1. SiGe (space group P-6m2, no. 187), +1% biaxial strain in the (0001) plane: GLLB-SC calculated band gap 0.7 eV [lab value: Si0.5Ge0.5 (alloy, amorphous): optical gap = 1.43 eV (film, hydrogenated a-Si,Ge:H, about 50 at.% Ge, magnetron sputtered, Tauc plot)]
2. WNb (space group Cmmm, no. 65): HSEsol calculated band gap 0.0 eV